Calculated properties

Mo(CO)6/O2 thermal ALD process for Mo on Mo(321), doses: 10 Pa for 2 s then 100 Pa for 10 s, with 5 s purges by a mean-field microkinetic model on rev-vdW-DF2 (worse than guessing on published processes) (remark: this model missed its lab check; every site acts as a step edge in the model; the model has no sink for the precursor's carbon, so any that stays limits growth; saturation is unsure, as dense layers rebuild the surface; unlimited, CVD-like growth from an endless supply of gas, with solid MoO2 favoured) => net Mo loading per cycle at T = 200 °C 420 atoms/nm²